DFT results

crystal	symmetry	method	remark	result	experimental value
Os2Pd2Be3	I4/mmm	DFT-PBEsol	-	logarithmic average phonon frequency ω_log 22.5 meV; λep⟨(ħω)²⟩ 265 meV²	-
La4(BH4)2(BO3)3(OH)	C2	hybrid DFT (HSE06)	without LO-TO splitting	highest optical phonon frequency at Γ 3700 cm⁻¹	-
CeIrSb	P63mc	DFT (r2SCAN)	-	mass per unit volume 10.98 g/cm3; E_compound − E_competing phases 69 meV/atom; electronic DOS g(EF) 0.16 per eV per atom	-
Sc2Au	I4/mmm	DFT (LDA)	-	net magnetization 0.3 μ_B/atom	-
CaGeO2(OH)2	Fdd2	DFT (r2SCAN)	-	mass per unit volume 3.57 g/cm3; E_compound − E_competing phases 3 meV/atom; cohesive energy Ec 4.72 eV atom⁻¹	-
Zr6MoBi2	P-62m	DFT-PBEsol	-	calculated band gap Eg 0.0 eV	-
KTlBi2S4	P2/m	DFT (r2SCAN)	-	heat of formation -0.7 eV atom⁻¹	-
GeNb2O6	Cc	DFT (r2SCAN)	-	mass per unit volume 5.14 g/cm3; E_compound − E_competing phases 17 meV/atom; cohesive energy Ec 6.29 eV atom⁻¹	-
LiAsSeS	Cc	DFT (r2SCAN)	-	net magnetization 0.0 μ_B/atom	-
TlCa2AsTe4	Cm	DFT (r2SCAN)	-	high-frequency dielectric constant 13.52; minimum optical phonon frequency at q = 0 41 cm⁻¹; frequency of the highest optical mode at the Γ point (LO–TO splitting included) 198 cm⁻¹	-
Pa2NiSi3	P-6m2	phonons alone in PBEsol, at 300 K	-	electronic mean free path ℓ at T = 300 K 7.5 nm	-
UO3	P-1	r2SCAN+D4	-	mass per unit volume 8.99 g/cm3; E_compound − E_competing phases 13 meV/atom	UO3 (monoclinic): density 8.25 g/cm³
silver monoxide	P42/mmc	phonons alone in PBEsol, at 300 K	-	electronic mean free path ℓ at T = 300 K 2.3 nm	-
Hg3SiS2F6	P-3m1	r2SCAN+rVV10	-	heat of formation -2.0 eV atom⁻¹	-
La2Cu2Cd	P4/mbm	DFT-PBEsol	-	net magnetization 0.0 μ_B/atom	-
disodium peroxide	P63/mmc	the Bethe-Salpeter equation (on r2SCAN's bands)	-	lowest singlet exciton binding energy from the Bethe–Salpeter equation 2.405 eV; E(first bright exciton) − E(S1) 0.000 meV; total oscillator strength density of the lowest-lying bright exciton 0.17 per nm³; exciton singlet–triplet splitting 1077.6 meV	-